Compound	Symmetry	System	Method	Density of states within about 0.4 eV of the Fermi level [states/eV per atom]
W3MoSi2C6	P3m1	neutral W vacancy (site 2 of 3), 48-atom cell	r2SCAN+SOC	0.388